compound  symmetry  case  method  remark  result
TiSi2  Fddd  Mo on Ti's site, rich limits set by the pure elements or spontaneous vacancies, ignoring other compounds  optB86b-vdW on r2SCAN geometries  not checked against measurements  Mo impurity formation energy in the Ti-rich limit, referenced to bulk Mo 0.19 eV; Mo impurity formation energy in the Si-rich limit, referenced to bulk Mo -1.46 eV
CHF3 adsorbed on bare bixbyite In2O3(111)  -  coverage 0.56 per nm², intact  RPBE-D3//r2SCAN+rVV10  not checked against measurements  adsorbate binding energy E$_{b}$ (more negative = stronger binding) -0.34 eV